Relaxed structures from a DFT study of WOCl4 adsorbed on bare CoSi2(111), ending in a Si-Co-Si trilayer

They can include metastable forms and reference structures, such as a clean host or a free molecule. Learned potentials proposed many of the starting structures, and made any amorphous part.

A slab (Cl4Co27OSi54W), relaxed in r2SCAN+rVV10 with the first 27 atoms held:
87
Lattice="11.2586 0 0 -5.6293 9.7502 0 0 0 29" pbc="T T F"
Si 0 0 5
Si 3.753 0 5
Si 7.506 0 5
Si -1.876 3.25 5
Si 1.876 3.25 5
Si 5.629 3.25 5
Si -3.753 6.5 5
Si 0 6.5 5
Si 3.753 6.5 5
Co 0 2.167 5.766
Co 3.753 2.167 5.766
Co 7.506 2.167 5.766
Co -1.876 5.417 5.766
Co 1.876 5.417 5.766
Co 5.629 5.417 5.766
Co -3.753 8.667 5.766
Co 0 8.667 5.766
Co 3.753 8.667 5.766
Si 1.876 1.083 6.532
Si 5.629 1.083 6.532
Si 9.382 1.083 6.532
Si 0 4.333 6.532
Si 3.753 4.333 6.532
Si 7.506 4.333 6.532
Si -1.876 7.583 6.532
Si 1.876 7.583 6.532
Si 5.629 7.583 6.532
Si -0.007 2.182 8.04
Si 3.73 2.179 8.037
Si 7.519 2.183 8.031
Si -1.873 5.402 8.028
Si -0.009 8.637 8.028
Si -3.747 8.652 8.033
Si 3.776 8.672 8.046
Si 1.851 5.396 8.053
Si 5.655 5.413 8.06
Co 1.863 1.079 8.831
Co 5.612 1.084 8.789
Co 3.75 4.338 8.841
Co -1.866 7.556 8.832
Co 5.647 7.586 8.848
Co 9.393 1.103 8.898
Co -0.028 4.328 8.874
Co 7.54 4.319 8.871
Co 1.879 7.575 8.851
Si 7.48 0.013 9.421
Si -1.879 9.742 9.483
Si 1.87 3.244 9.589
Si 5.631 3.248 9.565
Si 3.773 6.491 9.584
Si 7.513 6.483 9.621
Si -5.621 9.742 9.643
Si -1.861 3.255 9.727
Si 0.004 6.489 9.654
Si 5.61 1.042 11.063
Si 1.868 1.069 11.122
Si -1.87 7.537 11.111
Si 5.663 7.584 11.137
Si 9.459 1.13 11.192
Si -0.023 4.331 11.176
Si 3.801 4.301 11.163
Si 7.549 4.307 11.165
Si 1.895 7.511 11.151
Co 1.941 9.713 11.637
Co -1.887 9.707 11.728
Co 5.675 3.213 11.86
Co 1.889 3.253 11.859
Co 3.789 6.468 11.875
Co 7.509 6.46 11.921
Co 0.021 0.003 11.974
Co 0.024 6.515 11.981
Co -1.868 3.256 12.163
Si 7.418 2.019 12.489
Si 3.735 2.124 12.501
Si -3.72 8.639 12.532
Si 3.776 8.625 12.468
Si 0.026 8.721 12.506
Si 0.111 2.153 12.595
Si 1.907 5.4 12.56
Si 5.639 5.386 12.573
Si -1.851 5.519 12.603
O 4.081 2.059 14.189
W 5.858 2.366 14.441
Cl 8.65 2.916 14.356
Cl 0.394 9.647 14.665
Cl 5.591 4.791 14.761
Cl 6.48 2.448 16.656

A slab (Cl4Co27OSi54W), relaxed in r2SCAN+rVV10 with the first 27 atoms held:
87
Lattice="11.2586 0 0 -5.6293 9.7502 0 0 0 29" pbc="T T F"
Si 0 0 5
Si 3.753 0 5
Si 7.506 0 5
Si -1.876 3.25 5
Si 1.876 3.25 5
Si 5.629 3.25 5
Si -3.753 6.5 5
Si 0 6.5 5
Si 3.753 6.5 5
Co 0 2.167 5.766
Co 3.753 2.167 5.766
Co 7.506 2.167 5.766
Co -1.876 5.417 5.766
Co 1.876 5.417 5.766
Co 5.629 5.417 5.766
Co -3.753 8.667 5.766
Co 0 8.667 5.766
Co 3.753 8.667 5.766
Si 1.876 1.083 6.532
Si 5.629 1.083 6.532
Si 9.382 1.083 6.532
Si 0 4.333 6.532
Si 3.753 4.333 6.532
Si 7.506 4.333 6.532
Si -1.876 7.583 6.532
Si 1.876 7.583 6.532
Si 5.629 7.583 6.532
Si -0.002 2.164 8.029
Si 3.774 2.19 8.048
Si 7.51 2.158 8.025
Si -1.872 5.402 8.05
Si 1.913 5.416 8.049
Si 5.625 5.412 8.034
Si -3.762 8.671 8.049
Si 3.744 8.662 8.026
Si 0.035 8.683 8.054
Co 1.884 1.099 8.824
Co 9.38 1.07 8.803
Co 0.019 4.332 8.832
Co 7.493 4.31 8.84
Co -1.861 7.588 8.832
Co 5.604 7.577 8.842
Co 5.653 1.105 8.866
Co 3.788 4.341 8.921
Co 1.899 7.575 8.864
Si -3.747 6.496 9.521
Si 0.009 0.007 9.575
Si 3.759 0.01 9.562
Si -1.866 3.239 9.555
Si 1.887 3.254 9.638
Si 0.01 6.493 9.609
Si 1.891 9.744 9.643
Si 5.643 3.241 9.709
Si 3.746 6.5 9.703
Si 1.883 1.106 11.111
Si 9.412 1.079 11.056
Si 0.031 4.314 11.122
Si 7.551 4.319 11.11
Si 5.593 7.628 11.112
Si 5.664 1.102 11.155
Si 3.778 4.33 11.214
Si -1.868 7.58 11.158
Si 1.891 7.563 11.155
Co 3.774 0.007 11.839
Co -1.847 3.242 11.826
Co -3.766 6.559 11.796
Co 0.023 0.011 11.869
Co -0.019 6.484 11.909
Co 1.907 3.257 11.958
Co 1.882 9.731 11.955
Co 5.686 3.228 12.124
Co 3.751 6.527 12.101
Si 5.716 5.459 12.389
Si 3.717 2.109 12.549
Si 7.659 2.098 12.532
Si -0.007 8.65 12.541
Si -3.732 8.706 12.547
Si 0 2.163 12.559
Si -1.891 5.394 12.589
Si 1.795 5.398 12.574
Si 3.78 8.803 12.554
O -2.5 5.334 14.223
Cl 4.438 6.623 14.356
Cl 6.185 3.568 14.504
W 7.043 5.874 14.454
Cl -3.665 8.239 14.762
Cl 6.488 5.99 16.693

A slab (Cl4Co27OSi54W), relaxed in r2SCAN+rVV10 with the first 27 atoms held:
87
Lattice="11.2586 0 0 -5.6293 9.7502 0 0 0 29" pbc="T T F"
Si 0 0 5
Si 3.753 0 5
Si 7.506 0 5
Si -1.876 3.25 5
Si 1.876 3.25 5
Si 5.629 3.25 5
Si -3.753 6.5 5
Si 0 6.5 5
Si 3.753 6.5 5
Co 0 2.167 5.766
Co 3.753 2.167 5.766
Co 7.506 2.167 5.766
Co -1.876 5.417 5.766
Co 1.876 5.417 5.766
Co 5.629 5.417 5.766
Co -3.753 8.667 5.766
Co 0 8.667 5.766
Co 3.753 8.667 5.766
Si 1.876 1.083 6.532
Si 5.629 1.083 6.532
Si 9.382 1.083 6.532
Si 0 4.333 6.532
Si 3.753 4.333 6.532
Si 7.506 4.333 6.532
Si -1.876 7.583 6.532
Si 1.876 7.583 6.532
Si 5.629 7.583 6.532
Si -0.02 2.143 8.034
Si 3.762 2.138 8.041
Si 7.514 2.166 8.03
Si -1.877 5.399 8.031
Si 1.866 5.418 8.044
Si 5.651 5.407 8.043
Si -3.757 8.686 8.029
Si -0.007 8.674 8.037
Si 3.761 8.695 8.044
Co 1.867 1.084 8.829
Co -0.002 4.305 8.837
Co 3.751 4.318 8.822
Co -1.886 7.589 8.808
Co 5.639 7.595 8.844
Co 5.658 1.065 8.864
Co 9.364 1.089 8.897
Co 7.528 4.321 8.855
Co 1.876 7.615 8.906
Si -0.028 6.487 9.496
Si 3.772 6.487 9.484
Si 3.749 0.002 9.594
Si 1.88 3.233 9.629
Si 5.638 3.243 9.584
Si -3.749 6.495 9.615
Si -0.001 0.011 9.653
Si 7.514 0.03 9.735
Si -1.865 3.246 9.681
Si 1.875 1.064 11.111
Si 0.007 4.291 11.117
Si 3.774 4.303 11.109
Si 7.529 4.334 11.121
Si -1.9 7.596 11.078
Si 5.689 7.6 11.132
Si 5.621 1.05 11.155
Si 9.37 1.124 11.192
Si 1.882 7.701 11.221
Co 0.035 6.507 11.741
Co 3.757 6.518 11.724
Co 1.901 3.237 11.948
Co 5.635 3.231 11.865
Co -3.736 6.5 11.93
Co -1.88 9.726 11.875
Co -1.827 3.291 12.049
Co 5.601 9.745 11.966
Co 7.502 0.063 12.288
Si 1.877 5.399 12.391
Si -1.821 5.53 12.449
Si 5.629 5.409 12.452
Si 0.097 2.123 12.589
Si 3.759 2.125 12.559
Si 7.452 2.249 12.627
Si -0.105 8.578 12.644
Si 3.792 8.643 12.606
Si -3.749 8.682 12.611
Cl 8.615 3.162 14.228
O 0.19 8.339 14.344
Cl 3.135 7.573 14.65
W 1.605 9.489 14.554
Cl 5.805 1.407 15.179
Cl 8.749 0.517 16.116

A slab (Cl4Co27OSi54W), relaxed in r2SCAN+rVV10 with the first 27 atoms held:
87
Lattice="11.2586 0 0 -5.6293 9.7502 0 0 0 29" pbc="T T F"
Si 0 0 5
Si 3.753 0 5
Si 7.506 0 5
Si -1.876 3.25 5
Si 1.876 3.25 5
Si 5.629 3.25 5
Si -3.753 6.5 5
Si 0 6.5 5
Si 3.753 6.5 5
Co 0 2.167 5.766
Co 3.753 2.167 5.766
Co 7.506 2.167 5.766
Co -1.876 5.417 5.766
Co 1.876 5.417 5.766
Co 5.629 5.417 5.766
Co -3.753 8.667 5.766
Co 0 8.667 5.766
Co 3.753 8.667 5.766
Si 1.876 1.083 6.532
Si 5.629 1.083 6.532
Si 9.382 1.083 6.532
Si 0 4.333 6.532
Si 3.753 4.333 6.532
Si 7.506 4.333 6.532
Si -1.876 7.583 6.532
Si 1.876 7.583 6.532
Si 5.629 7.583 6.532
Si 0.019 2.194 8.048
Si 3.74 2.184 8.038
Si 7.508 2.188 8.031
Si -1.877 5.412 8.028
Si 1.88 5.408 8.025
Si 5.629 5.415 8.029
Si -0.017 8.643 8.037
Si 3.763 8.635 8.039
Si -3.744 8.616 8.054
Co 1.882 1.056 8.801
Co 5.615 1.089 8.821
Co 9.4 1.077 8.828
Co 7.507 4.341 8.826
Co 0.012 4.373 8.877
Co 3.751 4.354 8.856
Co -1.848 7.546 8.901
Co 1.868 7.552 8.882
Co 5.615 7.555 8.877
Si 7.495 0.002 9.413
Si 1.885 3.225 9.579
Si -1.868 3.268 9.598
Si 5.63 3.266 9.607
Si -5.614 9.732 9.61
Si -1.874 9.74 9.602
Si 0.014 6.497 9.741
Si 3.751 6.484 9.701
Si 7.506 6.492 9.656
Si 1.897 1.013 11.085
Si 5.614 1.119 11.112
Si 9.468 1.173 11.103
Si 3.76 4.338 11.145
Si 7.486 4.328 11.091
Si 1.869 7.582 11.147
Si 0.016 4.354 11.171
Si -1.838 7.533 11.207
Si 5.613 7.548 11.175
Co 7.564 0.059 11.627
Co 1.882 3.145 11.836
Co -1.848 3.285 11.896
Co 5.611 3.252 11.911
Co -5.613 9.73 11.912
Co -1.85 9.712 11.893
Co -3.747 6.494 11.962
Co 3.689 6.483 12.082
Co 0.118 6.555 12.254
Si 7.523 2.209 12.462
Si 0.087 8.81 12.532
Si 3.752 8.791 12.478
Si 0.005 2.145 12.567
Si 3.756 2.127 12.555
Si 1.905 5.133 12.63
Si -1.951 5.367 12.568
Si 5.685 5.378 12.59
Si -3.734 8.675 12.582
O 3.399 7.747 13.792
Cl -0.444 6.158 14.485
W 1.988 6.699 14.474
Cl 0.803 9.031 14.599
Cl 3.44 5.005 15.179
Cl 1.647 6.891 16.757

A slab (Cl4Co27OSi54W), relaxed in r2SCAN+rVV10 with the first 27 atoms held:
87
Lattice="11.2586 0 0 -5.6293 9.7502 0 0 0 29" pbc="T T F"
Si 0 0 5
Si 3.753 0 5
Si 7.506 0 5
Si -1.876 3.25 5
Si 1.876 3.25 5
Si 5.629 3.25 5
Si -3.753 6.5 5
Si 0 6.5 5
Si 3.753 6.5 5
Co 0 2.167 5.766
Co 3.753 2.167 5.766
Co 7.506 2.167 5.766
Co -1.876 5.417 5.766
Co 1.876 5.417 5.766
Co 5.629 5.417 5.766
Co -3.753 8.667 5.766
Co 0 8.667 5.766
Co 3.753 8.667 5.766
Si 1.876 1.083 6.532
Si 5.629 1.083 6.532
Si 9.382 1.083 6.532
Si 0 4.333 6.532
Si 3.753 4.333 6.532
Si 7.506 4.333 6.532
Si -1.876 7.583 6.532
Si 1.876 7.583 6.532
Si 5.629 7.583 6.532
Si 0.005 2.17 8.037
Si 3.765 2.161 8.027
Si 7.493 2.168 8.031
Si -1.871 5.409 8.048
Si 1.892 5.404 8.043
Si 5.608 5.395 8.033
Si -3.749 8.687 8.046
Si 0.014 8.678 8.046
Si 3.747 8.658 8.035
Co 9.377 1.083 8.811
Co 7.478 4.329 8.832
Co -1.872 7.589 8.817
Co 5.622 7.562 8.813
Co 1.887 1.119 8.869
Co 5.633 1.099 8.862
Co 0.023 4.322 8.874
Co 3.754 4.305 8.9
Co 1.892 7.567 8.854
Si -5.628 9.748 9.529
Si 3.76 -0.001 9.62
Si 9.366 3.25 9.558
Si 0.002 6.506 9.586
Si 7.502 6.499 9.585
Si 1.866 9.741 9.619
Si 5.642 3.234 9.706
Si 1.871 3.256 9.71
Si 3.763 6.499 9.653
Si 9.329 1.047 11.078
Si 5.645 1.119 11.148
Si 3.752 4.322 11.108
Si 7.49 4.347 11.117
Si -1.874 7.598 11.104
Si 1.935 7.565 11.148
Si 5.616 7.594 11.079
Si 1.868 1.136 11.156
Si 0.023 4.317 11.171
Co 11.245 0.007 11.786
Co 9.376 3.247 11.814
Co 3.744 0.003 11.912
Co -3.763 6.534 11.871
Co -0.007 6.505 11.868
Co 1.854 9.719 11.926
Co 3.838 6.434 12.009
Co 5.657 3.262 12.092
Co 1.9 3.319 12.177
Si -0.11 2.104 12.472
Si 7.585 2.117 12.533
Si -1.91 5.429 12.477
Si -3.772 8.695 12.484
Si 3.772 8.676 12.517
Si -0.034 8.661 12.558
Si 3.789 2.019 12.668
Si 1.817 5.591 12.701
Si 5.81 6.095 13.239
O 5.773 4.44 13.636
W 3.817 4.251 13.685
Cl 0.838 2.647 14.297
Cl 2.064 5.715 14.909
Cl 5.75 6.95 15.146
Cl 3.966 3.286 15.775

A slab (Cl4Co27OSi54W), relaxed in r2SCAN+rVV10 with the first 27 atoms held:
87
Lattice="11.2586 0 0 -5.6293 9.7502 0 0 0 29" pbc="T T F"
Si 0 0 5
Si 3.753 0 5
Si 7.506 0 5
Si -1.876 3.25 5
Si 1.876 3.25 5
Si 5.629 3.25 5
Si -3.753 6.5 5
Si 0 6.5 5
Si 3.753 6.5 5
Co 0 2.167 5.766
Co 3.753 2.167 5.766
Co 7.506 2.167 5.766
Co -1.876 5.417 5.766
Co 1.876 5.417 5.766
Co 5.629 5.417 5.766
Co -3.753 8.667 5.766
Co 0 8.667 5.766
Co 3.753 8.667 5.766
Si 1.876 1.083 6.532
Si 5.629 1.083 6.532
Si 9.382 1.083 6.532
Si 0 4.333 6.532
Si 3.753 4.333 6.532
Si 7.506 4.333 6.532
Si -1.876 7.583 6.532
Si 1.876 7.583 6.532
Si 5.629 7.583 6.532
Si 3.761 2.157 8.039
Si 7.522 2.155 8.037
Si -1.877 5.41 8.032
Si 1.878 5.419 8.026
Si 5.63 5.432 8.035
Si -3.746 8.655 8.034
Si -0.002 8.667 8.014
Si 3.746 8.661 8.029
Si 0 2.162 8.053
Co 1.882 1.064 8.849
Co 5.65 1.07 8.848
Co 3.751 4.342 8.834
Co 7.506 4.327 8.813
Co -1.861 7.576 8.843
Co 9.388 1.054 8.89
Co 0.01 4.348 8.867
Co 1.861 7.585 8.867
Co 5.62 7.605 8.861
Si 1.886 3.239 9.614
Si 5.624 3.241 9.623
Si 9.384 3.244 9.617
Si -3.749 6.502 9.615
Si 0.015 0.004 9.7
Si 7.51 0.005 9.705
Si -0.023 6.491 9.67
Si 3.751 6.502 9.652
Si -1.857 9.739 9.653
Si 1.912 1.07 11.136
Si 5.647 1.067 11.123
Si 7.477 4.318 11.07
Si 3.773 4.373 11.108
Si -1.84 7.57 11.116
Si 1.777 7.579 11.054
Si 5.599 7.566 11.141
Si 9.348 1.023 11.187
Si 0.009 4.392 11.156
Co 1.894 3.234 11.905
Co 9.392 3.217 11.904
Co 5.614 3.253 11.92
Co 7.477 6.494 11.905
Co 3.706 6.52 11.99
Co -1.855 9.732 11.987
Co 0.06 0.029 12.054
Co -0.031 6.517 12.102
Co 1.858 9.728 12.101
Si 3.766 2.176 12.533
Si 0.028 2.257 12.494
Si 7.494 2.252 12.547
Si -1.997 5.337 12.485
Si -3.669 8.606 12.487
Si 5.617 5.407 12.564
Si 1.957 5.238 12.725
Si 3.872 8.655 12.704
W 1.84 7.587 13.537
Si -0.817 9.324 13.831
O 0.849 9.321 13.755
Cl 5.166 9.403 14.325
Cl -0.574 7.016 14.389
Cl 4.356 0.24 15.718
Cl 2.575 7.316 15.697

A slab (Cl4Co27OSi54W), relaxed in rev-vdW-DF2 with the first 27 atoms held:
87
Lattice="11.3464 0 0 -5.6732 9.8263 0 0 0 29.2262" pbc="T T F"
Si 0 0 5.039
Si 3.782 0 5.039
Si 7.564 0 5.039
Si -1.891 3.275 5.039
Si 1.891 3.275 5.039
Si 5.673 3.275 5.039
Si -3.782 6.551 5.039
Si 0 6.551 5.039
Si 3.782 6.551 5.039
Co 0 2.184 5.811
Co 3.782 2.184 5.811
Co 7.565 2.184 5.811
Co -1.891 5.459 5.811
Co 1.891 5.459 5.811
Co 5.673 5.459 5.811
Co -3.782 8.735 5.811
Co 0 8.735 5.811
Co 3.782 8.735 5.811
Si 1.891 1.091 6.583
Si 5.673 1.091 6.583
Si 9.455 1.091 6.583
Si 0 4.367 6.583
Si 3.782 4.367 6.583
Si 7.564 4.367 6.583
Si -1.891 7.642 6.583
Si 1.891 7.642 6.583
Si 5.673 7.642 6.583
Si -0.008 2.195 8.108
Si 3.75 2.19 8.101
Si 7.578 2.201 8.101
Si 1.865 5.428 8.11
Si -1.874 5.459 8.093
Si 5.705 5.463 8.121
Si -3.761 8.738 8.095
Si -0.018 8.713 8.086
Si 3.809 8.746 8.112
Co 1.876 1.093 8.908
Co 5.645 1.095 8.857
Co 3.782 4.371 8.903
Co -1.874 7.632 8.894
Co 1.89 7.621 8.886
Co 5.697 7.659 8.922
Co 9.453 1.105 9.017
Co -0.02 4.357 8.956
Co 7.609 4.359 8.953
Si 1.84 9.813 9.485
Si 5.675 3.274 9.613
Si 3.8 6.548 9.629
Si -1.895 9.824 9.648
Si 0.024 0.007 9.745
Si 1.899 3.273 9.705
Si 0.006 6.543 9.733
Si -3.756 6.556 9.689
Si -1.86 3.286 9.823
Si 1.922 1.09 11.217
Si 5.684 1.093 11.153
Si 3.844 4.35 11.243
Si 1.927 7.605 11.195
Si -1.842 7.668 11.184
Si 5.747 7.686 11.235
Si 9.579 1.182 11.34
Si 0.012 4.375 11.281
Si 7.674 4.393 11.267
Co 1.993 9.818 11.713
Co 3.83 0.02 11.942
Co 5.767 3.303 11.907
Co 3.837 6.555 11.919
Co 1.948 3.289 12.01
Co -3.731 6.567 11.991
Co 0.057 0.025 12.097
Co 0.069 6.586 12.075
Co -1.856 3.319 12.296
Si 7.509 2.078 12.578
Si 5.714 5.479 12.638
Si 3.828 8.712 12.597
Si 0.068 8.802 12.62
Si 3.824 2.189 12.704
Si 1.963 5.471 12.681
Si -1.834 5.623 12.725
Si -3.697 8.751 12.713
Si 0.146 2.192 12.771
O 4.382 2.315 14.346
Cl 8.742 3.357 14.541
W 6.17 2.59 14.659
Cl 5.699 5.079 14.835
Cl 6.451 0.286 15.046
Cl 6.71 2.937 16.882

A slab (Cl4Co27OSi54W), relaxed in vdW-DF2 with the first 27 atoms held:
87
Lattice="11.6053 0 0 -5.8027 10.0505 0 0 0 29.8932" pbc="T T F"
Si 0 0 5.154
Si 3.869 0 5.154
Si 7.737 0 5.154
Si -1.934 3.35 5.154
Si 1.934 3.35 5.154
Si 5.802 3.35 5.154
Si -3.869 6.7 5.154
Si 0 6.7 5.154
Si 3.869 6.7 5.154
Co 0 2.234 5.944
Co 3.869 2.234 5.944
Co 7.737 2.234 5.944
Co -1.934 5.584 5.944
Co 1.934 5.584 5.944
Co 5.802 5.584 5.944
Co -3.869 8.934 5.944
Co 0 8.934 5.944
Co 3.869 8.934 5.944
Si 1.934 1.116 6.733
Si 5.802 1.116 6.733
Si 9.671 1.116 6.733
Si 0 4.466 6.733
Si 3.869 4.466 6.733
Si 7.737 4.466 6.733
Si -1.934 7.817 6.733
Si 1.934 7.817 6.733
Si 5.802 7.817 6.733
Si 0 2.24 8.284
Si 3.838 2.236 8.279
Si 7.747 2.241 8.286
Si -1.904 5.59 8.28
Si 1.904 5.551 8.291
Si 5.838 5.585 8.308
Si -3.838 8.943 8.276
Si -0.01 8.927 8.264
Si 3.887 8.955 8.3
Co 1.923 1.117 9.118
Co 5.772 1.118 9.066
Co 3.862 4.469 9.106
Co -1.907 7.82 9.097
Co 1.925 7.799 9.074
Co 5.826 7.836 9.132
Co 9.668 1.136 9.242
Co -0.012 4.442 9.177
Co 7.795 4.452 9.172
Si 1.879 10.032 9.732
Si 5.797 3.344 9.802
Si 3.87 6.7 9.819
Si 3.867 0.006 9.906
Si -3.835 6.71 9.888
Si 0.025 0.015 9.976
Si 1.956 3.341 9.967
Si 0.013 6.689 9.951
Si -1.89 3.357 10.086
Si 5.824 1.129 11.425
Si 1.973 7.796 11.442
Si -1.858 7.862 11.441
Si 1.961 1.107 11.475
Si 3.926 4.459 11.508
Si 5.885 7.894 11.513
Si 9.783 1.22 11.641
Si 0.038 4.452 11.562
Si 7.894 4.506 11.554
Co 2.023 10.045 12.02
Co 5.916 3.409 12.11
Co -3.797 6.745 12.228
Co 3.925 6.726 12.15
Co 3.928 0.041 12.266
Co 2.031 3.348 12.348
Co 0.092 6.717 12.33
Co 0.054 0.039 12.379
Co -1.889 3.4 12.609
Si 7.667 2.14 12.911
Si 5.852 5.637 12.861
Si 3.916 8.915 12.923
Si 0.055 8.966 12.918
Si 2.028 5.602 12.99
Si -1.866 5.782 13.023
Si -3.782 8.968 13.037
Si 0.167 2.241 13.113
Si 3.944 2.234 13.062
O 4.733 2.406 14.627
Cl 9.019 3.486 15.046
Cl 5.885 5.286 15.103
W 6.494 2.675 15.157
Cl 6.832 0.405 15.728
Cl 6.873 3.239 17.415

A slab (Cl4Co27OSi54W), relaxed in rev-vdW-DF2 with the first 27 atoms held:
87
Lattice="11.3464 0 0 -5.6732 9.8263 0 0 0 29.2262" pbc="T T F"
Si 0 0 5.039
Si 3.782 0 5.039
Si 7.564 0 5.039
Si -1.891 3.275 5.039
Si 1.891 3.275 5.039
Si 5.673 3.275 5.039
Si -3.782 6.551 5.039
Si 0 6.551 5.039
Si 3.782 6.551 5.039
Co 0 2.184 5.811
Co 3.782 2.184 5.811
Co 7.565 2.184 5.811
Co -1.891 5.459 5.811
Co 1.891 5.459 5.811
Co 5.673 5.459 5.811
Co -3.782 8.735 5.811
Co 0 8.735 5.811
Co 3.782 8.735 5.811
Si 1.891 1.091 6.583
Si 5.673 1.091 6.583
Si 9.455 1.091 6.583
Si 0 4.367 6.583
Si 3.782 4.367 6.583
Si 7.564 4.367 6.583
Si -1.891 7.642 6.583
Si 1.891 7.642 6.583
Si 5.673 7.642 6.583
Si -0.001 2.178 8.113
Si 3.79 2.173 8.1
Si 7.581 2.173 8.099
Si -1.892 5.452 8.094
Si 1.892 5.459 8.089
Si 5.676 5.473 8.097
Si -3.775 8.723 8.096
Si -0.003 8.735 8.078
Si 3.777 8.729 8.094
Co 1.896 1.072 8.919
Co 5.692 1.079 8.921
Co 0.009 4.378 8.939
Co 3.782 4.374 8.904
Co 7.565 4.36 8.888
Co -1.876 7.636 8.917
Co 1.875 7.643 8.939
Co 5.667 7.662 8.933
Co 9.463 1.064 8.962
Si -1.888 3.268 9.708
Si 1.903 3.263 9.697
Si 5.668 3.264 9.71
Si -3.775 6.553 9.706
Si 3.78 6.553 9.733
Si -1.874 9.816 9.734
Si 0.015 0.002 9.78
Si 7.57 0.006 9.785
Si -0.026 6.537 9.75
Si 1.782 7.641 11.147
Si 1.927 1.079 11.226
Si 5.694 1.067 11.219
Si 0.01 4.424 11.246
Si 3.805 4.407 11.195
Si 7.537 4.351 11.164
Si -1.846 7.632 11.214
Si 5.645 7.624 11.231
Si 9.42 1.031 11.276
Co 9.469 3.236 12.018
Co 1.911 3.261 12.007
Co 5.658 3.276 12.028
Co 7.538 6.546 12.018
Co 0.057 0.032 12.141
Co 3.741 6.566 12.083
Co -1.871 9.811 12.087
Co -0.032 6.558 12.191
Co 1.879 9.809 12.191
Si 0.034 2.274 12.631
Si -2.014 5.373 12.619
Si -3.705 8.678 12.612
Si 3.792 2.197 12.659
Si 7.553 2.269 12.679
Si 5.66 5.448 12.695
Si 1.978 5.277 12.847
Si 3.902 8.719 12.811
W 1.85 7.646 13.641
Si -0.819 9.398 13.939
O 0.866 9.388 13.867
Cl 5.213 9.477 14.445
Cl -0.547 7.051 14.505
Cl 4.404 0.235 15.848
Cl 2.618 7.347 15.796

A slab (Cl4Co27OSi54W), relaxed in vdW-DF2 with the first 27 atoms held:
87
Lattice="11.6053 0 0 -5.8027 10.0505 0 0 0 29.8932" pbc="T T F"
Si 0 0 5.154
Si 3.869 0 5.154
Si 7.737 0 5.154
Si -1.934 3.35 5.154
Si 1.934 3.35 5.154
Si 5.802 3.35 5.154
Si -3.869 6.7 5.154
Si 0 6.7 5.154
Si 3.869 6.7 5.154
Co 0 2.234 5.944
Co 3.869 2.234 5.944
Co 7.737 2.234 5.944
Co -1.934 5.584 5.944
Co 1.934 5.584 5.944
Co 5.802 5.584 5.944
Co -3.869 8.934 5.944
Co 0 8.934 5.944
Co 3.869 8.934 5.944
Si 1.934 1.116 6.733
Si 5.802 1.116 6.733
Si 9.671 1.116 6.733
Si 0 4.466 6.733
Si 3.869 4.466 6.733
Si 7.737 4.466 6.733
Si -1.934 7.817 6.733
Si 1.934 7.817 6.733
Si 5.802 7.817 6.733
Si -0.013 2.224 8.297
Si 3.894 2.235 8.276
Si 7.723 2.235 8.284
Si -1.938 5.583 8.289
Si 1.934 5.58 8.267
Si 5.8 5.55 8.27
Si -3.859 8.91 8.282
Si -0.008 8.938 8.26
Si 3.866 8.912 8.278
Co 1.96 1.112 9.089
Co 5.808 1.103 9.143
Co 0.015 4.463 9.139
Co 3.858 4.467 9.117
Co 7.736 4.463 9.112
Co -1.926 7.828 9.131
Co 1.926 7.825 9.121
Co 5.803 7.777 9.127
Co 9.649 1.09 9.198
Si -5.768 10.028 9.754
Si 1.944 3.329 9.939
Si 9.663 3.352 9.943
Si -0.027 6.691 9.941
Si 7.709 0.005 10.047
Si 5.792 3.34 9.969
Si -3.845 6.697 9.971
Si 3.857 6.692 9.973
Si -1.93 10.039 10.013
Si 1.854 7.838 11.371
Si 1.941 1.075 11.462
Si 5.775 1.104 11.503
Si -0.022 4.463 11.504
Si 3.868 4.503 11.467
Si 7.729 4.45 11.472
Si 5.761 7.714 11.506
Si -1.886 7.797 11.522
Si 9.498 1.037 11.621
Co 5.735 10.01 12.05
Co 1.921 3.286 12.309
Co 9.661 3.297 12.297
Co 5.763 3.361 12.318
Co 0.022 6.648 12.327
Co 7.72 6.683 12.328
Co 3.818 6.692 12.372
Co -1.969 10.045 12.435
Co 1.809 10.026 12.51
Si -0.01 2.212 12.896
Si -3.917 8.918 12.883
Si 3.852 2.244 12.974
Si -1.962 5.527 12.988
Si 7.698 2.321 13.058
Si 5.78 5.571 13.062
Si 1.991 5.342 13.165
Si 4.012 8.953 13.3
W 1.859 7.752 13.905
O 0.692 9.342 14.2
Si -0.96 9.68 14.502
Cl 4.869 9.484 15.226
Cl -1.623 8.08 15.74
Cl 4.982 1.224 15.916
Cl 2.021 7.15 16.151
